Simulation summary

PET-OMat-S (machine-learned potential) gives the (11-20) surface of B2NP in R3m (13.0 Å film) an E_surf of 0.30 J/m².

PBE predicts that the (0001) surface of Pt2Sn3 in P63/mmc (6.5 Å film) (remark: doubtful: it includes the strain energy of another functional's geometry) has an E_surf of 0.69 J/m².

PET-OMAD-S (machine-learned potential) predicts that a CdHgZn₃S₅(112̄0) slab in R3m, #160 (film thickness 3.9 Å) has an E_surf of 0.30 J/m².

PBE gives a RuIr(112̄0) slab in R3̄m, #166 (film thickness 9.4 Å) (remark: doubtful: it includes the strain energy of another functional's geometry) an E_surf of 2.94 J/m².

revPBE predicts that the (100) surface of NaZnP in P4/nmm (12.0 Å film) (remark: doubtful: it includes the strain energy of another functional's geometry) has an E_surf of 0.41 J/m².

r2SCAN gives the (11-20) surface of ScYAlN3 in P3m1 (9.5 Å film) (remark: doubtful: it includes the strain energy of another functional's geometry) an E_surf of 2.05 J/m².

PET-OMat-S (machine-learned potential) gives the (010) surface of IrNiSi2 in Pmc21 (12.0 Å film) an E_surf of 2.55 J/m².

PBE gives an Ag₂O₃(0 1 0) slab in Fdd2, #43 (film thickness 12.9 Å) an E_surf of 0.98 J/m².

PBEsol predicts that the (111) surface of L12 Fe3Pd in Pm-3m (6.4 Å film) has an E_surf of 2.18 J/m².

PBE predicts that the (010) surface of Ta2VC3 in Immm (10.9 Å film) (remark: doubtful: it includes the strain energy of another functional's geometry) has an E_surf of 1.48 J/m².

PET-OMat-S (machine-learned potential) predicts that the (110) surface of Pb2TeS in P4/mmm (12.6 Å film) has an E_surf of 0.03 J/m².

CHGNet 0.3.0 (machine-learned potential) gives a TiCoSi(101̄0) slab in P6̄2m, #189 (film thickness 15.5 Å) an E_surf of 1.75 J/m².

SevenNet-0 (machine-learned potential) gives an ordered SnS₀.₄Se₀.₆(112̄0) slab in R3̄m, #166 (film thickness 6.3 Å) an E_surf of 0.33 J/m².

MACE-MPA-0 (machine-learned potential) predicts that an ordered Hg₀.₅Zn₀.₅S(112̄0) slab in R3m, #160 (film thickness 4.0 Å) has an E_surf of 0.17 J/m².

EAM (force field) gives a TiMo₂(0 0 1) slab in Fmmm, #69 (film thickness 13.1 Å) an E_surf of 2.29 J/m².

PBE predicts that a NiIr(1 1 0) slab in P4/mmm, #123 (film thickness 15.1 Å) has an E_surf of 2.56 J/m².

PET-OMAD-S (machine-learned potential) gives a C54 TiSi₂(0 1 0) slab in Fddd, #70 (film thickness 4.1 Å) an E_surf of 2.26 J/m².

PBEsol gives a hcp Ru(0001) slab (film thickness 8.5 Å) an E_surf of 3.05 J/m².

PBEsol+U gives a TiO₂(0 0 1) slab in Pnma, #62 (film thickness 4.5 Å) (remark: doubtful: it includes the strain energy of another functional's geometry) an E_surf of 0.83 J/m². In experiments on TiO2 (rutile, P42/mnm), the mean surface energy is 2.2 J/m² (surface enthalpy).

r2SCAN predicts that a Sn₄GeS₃Te₂(0 1 0) slab in R3m, #160 (film thickness 6.2 Å) (remark: doubtful: it includes the strain energy of another functional's geometry) has an E_surf of 0.29 J/m².

PBEsol gives a PbSnSTe(112̄0) slab in R3m, #160 (film thickness 6.5 Å) an E_surf of 0.43 J/m².

MACE-MPA-0 (machine-learned potential) gives a Zr₂Ti₂NbN₅(1 0 0) slab in C2/m, #12 (film thickness 13.4 Å) an E_surf of 2.40 J/m².

PBE gives an ordered In₀.₅Al₀.₅N(1 0 0) slab in Pna2₁, #33 (film thickness 14.4 Å) an E_surf of 1.58 J/m².

PBEsol predicts that the (001) surface of RuPd2NiGe2 in P-4m2 (12.8 Å film) has an E_surf of 1.40 J/m².